First-principles data

gaseous Cr(acac)3, acac: acetylacetonato | PBE0-D3(BJ) | Cr-O distance (centre to ligand) 1.967 Å | intrinsic atomic orbital charge on the central Cr 1.51 e | Bader charge on the central Cr 1.96 e